{"formula": "loss of one H atom from adsorbed CHCHCH to the N/Ti-terminated TiN(100) surface, leaving CHCHC* and H*", "xc": "harmonic transition-state theory on rev-vdW-DF2", "remark": "this method missed its lab check on barriers", "log10(kf/s⁻¹) at 200 °C": 1.1, "log10(kf/s⁻¹) at 300 °C": 3.1, "log10(kf/s⁻¹) at 400 °C": 4.4, "log10 of the reverse rate constant in s⁻¹ at 300 °C, per site at unit coverages": 8.5}
{"formula": "dissociation of adsorbed CH2CCH into adsorbed CHCCH and H on W(110)", "xc": "harmonic transition-state theory on rev-vdW-DF2", "remark": "this method missed its lab check on barriers", "log10(kf/s⁻¹) at 200 °C": 5.0, "log10(kf/s⁻¹) at 300 °C": 6.4, "log10(kf/s⁻¹) at 400 °C": 7.4, "log10 of the reverse rate constant in s⁻¹ at 300 °C, per site at unit coverages": 3.5}
{"formula": "CH3NH2_ads → CH3_ads + NH2_ads on Mo2N(001) (β phase, Mo/N surface termination)", "xc": "harmonic transition-state theory on optB88-vdW//rev-vdW-DF2", "remark": "the same calculation in rev-vdW-DF2 missed its lab check on barriers", "log10(kf/s⁻¹) at 200 °C": -7.6, "log10(kf/s⁻¹) at 300 °C": -3.9, "log10(kf/s⁻¹) at 400 °C": -1.3, "log10 of the reverse rate constant in s⁻¹ at 300 °C, per site at unit coverages": -8.6, "log10 of the reaction probability per incident gas molecule at 300 °C": -8.1}
{"formula": "H atom transfer from adsorbed SiHN(CH3)2 to the Si-terminated Mo5Si3(110) surface, leaving SiN(CH3)2*", "xc": "harmonic transition-state theory on rev-vdW-DF2", "remark": "this method missed its lab check on barriers", "log10(kf/s⁻¹) at 200 °C": 8.3, "log10(kf/s⁻¹) at 300 °C": 9.2, "log10(kf/s⁻¹) at 400 °C": 9.8, "log10 of the reverse rate constant in s⁻¹ at 300 °C, per site at unit coverages": 5.8}
{"formula": "reaction Ru(PhEt)(chd)* → Ru(chd)* + PhEt* on Ru(0001) precovered with 0.6 PhEt per nm²", "case": "1.59 nm² cell, PhEt: ethylbenzene, chd: 1,3-cyclohexadiene", "xc": "harmonic transition-state theory on optB88-vdW//rev-vdW-DF2", "remark": "the same calculation in rev-vdW-DF2 missed its lab check on clean surfaces' barriers; DFT didn't follow the whole path; may be too fast, as any rise to the separated fragments isn't counted", "log10(kf/s⁻¹) at 200 °C": 3.4, "log10(kf/s⁻¹) at 300 °C": 5.0, "log10(kf/s⁻¹) at 400 °C": 6.2}
{"formula": "surface reaction Rh(CH2CHCH2)(CO)2(ads) + H(ads) → Rh(CO)2(ads) + CH3CHCH2(ads) on Rh(211)", "xc": "harmonic transition-state theory on optB88-vdW//rev-vdW-DF2", "remark": "the same calculation in rev-vdW-DF2 missed its lab check on barriers; the saddle is only one stage's, and another may be higher; DFT didn't follow the whole path", "log10 of the forward reaction rate per site in s⁻¹ at unit coverages and 200 °C": 2.4, "log10 of the forward reaction rate per site in s⁻¹ at unit coverages and 300 °C": 4.3, "log10 of the forward reaction rate per site in s⁻¹ at unit coverages and 400 °C": 5.6, "log10 of the reverse rate constant in s⁻¹ at 300 °C, per site at unit coverages": 5.1}
{"formula": "MoO2F(a) → MoO2(a) + F(a) on the Mo(110) surface with a preadsorbed silicon density of 16.9 atoms/nm²", "case": "1.12 nm² surface supercell", "xc": "harmonic transition-state theory on optB88-vdW//rev-vdW-DF2", "remark": "the same calculation in rev-vdW-DF2 missed its lab check on clean surfaces' barriers; the surface itself rearranges; the layer rearranges into a higher form than its reference, and a lower one may exist; an adsorbed state may be short-lived; the barrier may be too high, as the path starts above the reactants' lowest state", "log10(kf/s⁻¹) at 200 °C": 5.1, "log10(kf/s⁻¹) at 300 °C": 6.5, "log10(kf/s⁻¹) at 400 °C": 7.5}
{"formula": "the reaction CH3C(CH2)OH* → CH3C(CH)OH* + H* on Si-terminated CoSi2(111)", "xc": "harmonic transition-state theory on rev-vdW-DF2", "remark": "this method missed its lab check on barriers", "log10(kf/s⁻¹) at 200 °C": 8.4, "log10(kf/s⁻¹) at 300 °C": 9.1, "log10(kf/s⁻¹) at 400 °C": 9.6, "log10 of the reverse rate constant in s⁻¹ at 300 °C, per site at unit coverages": 6.9, "log10 of the reaction probability per incident gas molecule at 300 °C": -0.8}
{"formula": "scission of surface-bound Ir(CO)2 into surface-bound Ir(CO) and CO on Ir(211)", "xc": "harmonic transition-state theory on RPBE//rev-vdW-DF2", "log10(kf/s⁻¹) at 200 °C": 12.4, "log10(kf/s⁻¹) at 300 °C": 12.5, "log10(kf/s⁻¹) at 400 °C": 12.5, "log10 of the reverse rate constant in s⁻¹ at 300 °C, per site at unit coverages": 7.9}
{"formula": "reaction AlH(N(CH3)2)2* → Al(N(CH3)2)2* + H* on Al-terminated θ-CuAl2(001)", "xc": "harmonic transition-state theory on r²SCAN+rVV10//rev-vdW-DF2", "remark": "the same calculation in rev-vdW-DF2 missed its lab check on barriers", "log10(kf/s⁻¹) at 200 °C": 3.9, "log10(kf/s⁻¹) at 300 °C": 5.7, "log10(kf/s⁻¹) at 400 °C": 7.0, "log10 of the reverse rate constant in s⁻¹ at 300 °C, per site at unit coverages": 10.5, "log10 of the reaction probability per incident gas molecule at 300 °C": 0.0}
{"formula": "fragmentation of surface-bound Al(CH3CH(CH2)CH3)(Cp) into the adsorbates Al(Cp) and CH3CH(CH2)CH3 on RhAl(110) terminated by aluminum and rhodium", "xc": "harmonic transition-state theory on optB88-vdW//rev-vdW-DF2", "remark": "the same calculation in rev-vdW-DF2 missed its lab check on barriers", "log10(kf/s⁻¹) at 200 °C": 4.7, "log10(kf/s⁻¹) at 300 °C": 6.4, "log10(kf/s⁻¹) at 400 °C": 7.5, "log10 of the reverse rate constant in s⁻¹ at 300 °C, per site at unit coverages": 5.2}
{"formula": "the reaction SiCl3F* → SiCl2F* + Cl* on Mo/Si-terminated tetragonal MoSi2(110)", "xc": "harmonic transition-state theory on r²SCAN+rVV10//rev-vdW-DF2", "remark": "the same calculation in rev-vdW-DF2 missed its lab check on barriers; the saddle has no imaginary mode on a rigid slab; the barrier may be too low, as DFT didn't follow the whole path", "log10(kf/s⁻¹) at 200 °C": 7.5, "log10(kf/s⁻¹) at 300 °C": 8.4, "log10(kf/s⁻¹) at 400 °C": 9.0, "log10 of the reverse rate constant in s⁻¹ at 300 °C, per site at unit coverages": 5.2, "log10 of the reaction probability per incident gas molecule at 300 °C": 0.0}